Calculated properties

Calculations on Y on W's site in free-standing monolayer 2H-WS2 with HSE06 (remark: such sites, shapes and spins missed their lab check) yield a nearest-neighbor distance of the Y atom (to S) in the -1 charge state of 2.60 angstrom, an Y Bader charge, charge state -1 of 1.77 e, a net spin polarization N_↑ − N_↓ in the -2 charge state of 1 Bohr magnetons, a nearest-neighbor distance of the Y atom (to S) in the -2 charge state of 2.60 angstrom and an Y Bader charge, charge state -2 of 1.74 e.